Calculated properties

Formula & Space group & Case & Method & Remark & Result \\
\hline
tetragonal N2TaTi & I41/amd, No. 141 & Si substituting for Ta, ordered alloy & DFT-r2SCAN & not checked against measurements & defect formation energy of dissolved Si, chemical potentials fixed by bulk Si and bulk Ta 2.08 eV \\
wurtzite AlN & P63mc, No. 186 & defect pair of Mg substituting for Al and Ge substituting for Al, charge +1, spin 1/2, about Cs symmetry, nucleus: Al with 4 N at 1.87 to 1.91 Å, 1.91 Å from the atom with the most spin, mean of 2 alike & DD-PBE0 on HSE06 geometries & - & ²⁷Al CQ 5.87 MHz; integrated spin magnetization in the atom's Voronoi volume -0.004 electrons \\